{"formula": "Au2AsPO8", "sg": "C2, monoclinic", "xc": "HSE06", "remark": "doubtful: it includes the strain energy of another functional's geometry", "ΔH_mix relative to AuPO4 (C2/c) and AuAsO4 (C2/c) [meV/atom]": 4.563}